DFT-PBEsol predicts that a (100) thin film of Ga₂Nb₂Ti (approximately 14 Å thick, indexed in the unit cell of the ordered structure) (remark: doubtful: the cells may be in different spin or electronic states, so their differences needn't come from the stated change) has an E_vac − EF of 3.99 eV. mBEEF gives the (11-20) surface of CaPdZnGa [R3m] (6.5 Å film) an E_vac − EF of 3.36 eV. DFT-HSE06 gives the (0001) surface of PtPd3Bi8 [R-3] (11.7 Å film) an E_vac − EF of 3.92 eV. DFT (LDA) predicts that the (110) surface of TaNiAl2 [P4/mmm] (8.0 Å film) has an E_vac − EF of 4.57 eV. DFT-HSE06 gives the (001) surface of RhIn4 [P4/mmm] (6.0 Å film) an E_vac − EF of 4.19 eV. HSE12s gives Ta substituting for Nb in a sheet of NbAsSe5 (1 in 4) (remark: doubtful: the k-mesh, or the interpolation on it, may be too coarse) an E_vac − EF of 4.92 eV. DFT-HSE06 gives the (100) face of Ag₄BaPd₂ [I4/mmm, No. 139] (film thickness 10.5 Å) (remark: doubtful) an E_vac − EF of 3.40 eV. DFT-r2SCAN gives a neutral S vacancy defect (next to 1 Hf and 2 V) in a sheet of Hf₂S₄Te₂V (27-site supercell) an E_vac − EF of 5.34 eV. DFT-HSE06 gives the (010) face of S₂Sc₆Se₃Si [C2/m, No. 12] (film thickness 16.8 Å) an E_vac − EF of 2.72 eV. r2SCAN+rVV10 predicts that the (101) surface of Mg4Sc5Ni [P4/mmm] (12.6 Å film) has an E_vac − EF of 3.50 eV. DFT-r2SCAN gives the (010) surface of Zr2CoSi2 [C2/m] (7.7 Å film) an E_vac − EF of 4.19 eV. HISS predicts that the (100) face of Ag₂Co₃Cu₂ [I4mm, No. 107] (film thickness 6.6 Å) has an E_vac − EF of 4.21 eV. r2SCAN+SOC gives the (101) face of MgZn₄Zr₅ [P4/mmm, No. 123] (film thickness 9.7 Å) an E_vac − EF of 3.89 eV. DFT-r2SCAN predicts that the (110) face of FeMn₄Ni₄Pt [P4mm, No. 99] (film thickness 4.1 Å) has an E_vac − EF of 4.39 eV. DFT-HSE06 gives a (110) thin film of AlCo₂Mn (film thickness ~10 Å) (remark: doubtful: the cells may be in different spin or electronic states, so their differences needn't come from the stated change) an E_vac − EF of 4.53 eV. DFT-HSE06 gives the (110) surface of Sc2IrAl [P4/mmm] (4.7 Å film) an E_vac − EF of 3.78 eV. r2SCAN-L gives a (110) film of NbPt4Pd2 (about 11 Å thick (on the ordered crystal's own axes), with Au for the outermost Pd) an E_vac − EF of 5.10 eV. DFT (LDA) predicts that the (0001) face of Cu₃In₂ [P-3m1, No. 164] (film thickness 5.4 Å) has an E_vac − EF of 4.39 eV. HISS predicts that the (110) surface of La2AgCu [P4/mmm] (13.1 Å film) has an E_vac − EF of 2.88 eV. DFT (LDA) gives the (10-10) surface of Zr3Ti3SiAs2 [P-62m] (6.0 Å film) an E_vac − EF of 3.79 eV. WC predicts that a (100) thin film of Al₂AuLaPt (approximately 9 Å thick, indexed in the ordered unit cell, with Cd on the outermost Al sites) has an E_vac − EF of 3.89 eV. DFT-HSE06 gives the (100) surface of Y3GeTe2 [Immm] (6.3 Å film) an E_vac − EF of 3.37 eV. HSE12s gives the (110) face of Ni₃Sc₂Y [P4/mmm, No. 123] (film thickness 4.5 Å) an E_vac − EF of 2.96 eV. DFT (LDA) predicts that the (010) face of Ag₂AsS₃ [Imm2, No. 44] (film thickness 22.8 Å) has an E_vac − EF of 5.67 eV. DFT-PBEsol gives a (010) thin film of Au₃In₅Sn (~14 Å slab cut parallel to the {110} planes of the cubic parent structure) an E_vac − EF of 4.26 eV. rev-vdW-DF2 gives an ultrathin sheet of S₄VW [Cm, No. 8] (2 ML) an E_vac − EF of 6.11 eV. WC predicts that the (10-11) face of YZr₃ [P6₃/mmc, No. 194] (film thickness 7.7 Å) has an E_vac − EF of 2.81 eV. DFT-PBEsol predicts that the (11-20) face of Al₂CuPtTi₂ [P-6m2, No. 187] (film thickness 8.7 Å) has an E_vac − EF of 4.74 eV. DFT-HSE06 predicts that the (010) face of GePtZr₂ [P2₁/m, No. 11] (film thickness 7.8 Å) has an E_vac − EF of 3.76 eV. optB88-vdW predicts that the (11-20) face of HfP₂Pd₂ [P-3m1, No. 164] (film thickness 7.8 Å) has an E_vac − EF of 4.99 eV. DFT-PBEsol predicts that the (110) surface of PdAu2Sn4 [C2/m] (7.8 Å film) has an E_vac − EF of 4.35 eV. rVV10 gives an ultrathin sheet of AgS₂ [Fmmm, No. 69] (2 ML) an E_vac − EF of 5.51 eV.